Calculations on an O atom (bonded to 2 In and 2 Zn; to 1 In and 2 Zn without the defect; 3.43 Å from the defect) at interstitial H (charge -1; as a hydroxyl; nearest metals Zn at 2.4 Å, Zn at 2.5 Å, Zn at 2.6 Å, In at 3.1 Å and Ga at 3.3 Å) in amorphous InGaZnO4 of low density (5.24 g/cm³) with HSE06 on r2SCAN geometries (remark: such values missed their lab check; a learned potential made the glass; metals trap two of the electrons, and in HSE06 such forms are almost never as stable as charge +1; includes a lasting rearrangement of the glass; the sign means little, as η is near 1) yield a C_Q(¹⁷O) of -3.74 MHz.